DFT results

Task: estimate the HSE06@PBE result for CsAuSe (space group Cmcm).
Answer: computed max. energy gap near E_F 2.502 eV and computed ε(lowest unoccupied) − ε(highest occupied) 2.502 eV

Task: estimate the PET-MAD-S 1.6 (machine-learned potential) result for ordered MgSi0.5Ge0.5N2 (space group No. 7).
Answer: bulk modulus 167 GPa

Q: What does HSE give for CsNiCl3 (cesium nickel chloride) (space group No. 194)?
A: The total magnetic moment per atom is 0.4 μB/atom.

Q: What does revPBE give for Sn2CGe (space group No. 160)?
A: The N(E) within ~0.2 eV of E_F is 0.183 states/eV per atom and the average v_F is 4.442 10⁵ m/s.

Task: estimate the GGA-PBEsol result for ordered Hf0.25Ti1.75N (space group No. 38).
Answer: N(E) within ~0.4 eV of E_F 0.499 states/eV per atom

Q: What does DFT-LDA give for a neutral vacant nitrogen site in ZrN (zirconium nitride) (space group No. 194) (36 atoms/cell)?
A: The N(E) within ~0.4 eV of E_F is 0.300 states/eV per atom.

Task: estimate the GGA-PBE result for Cs4BiNbBr4Cl8 (space group No. 12) (remark: doubtful).
Answer: average electron effective mass 4.31 m_0

Task: estimate the optB88-vdW result for iodine substituting for tellurium in PbSnSe2Te (space group No. 160) (on 1 of 7 sublattice sites) (remark: doubtful: it includes the strain energy of another functional's geometry).
Answer: substitution energy E_sub -1.2 eV